Computed values

- CaCdZn6S8 (P-42m): DFT (LDA) energy of formation -0.99 eV/atom
- HfTe2 (P-3m1), +2.4% biaxial strain in the (0001) plane: PBE+D3(BJ) strain normal to the (0001) plane -1.097 %